Calculated properties

With HSE06, we obtain for triclinic cesium copper nickel fluoride (Cs2Cu3NiF10) in P-1 a largest magnitude of the magnetisation integrated over one Ni-centred atomic sphere of 1.75 μ_B and a largest magnitude of the magnetisation integrated over one Cu-centred atomic sphere of 0.83 μ_B.
With r2SCAN, we obtain for hexagonal Hf4Zr3 intermetallic in P63/m a mean atoms-in-molecules (AIM) basin volume for Hf of 23.9 Å^3 and a mean atoms-in-molecules (AIM) basin volume for Zr of 21.4 Å^3.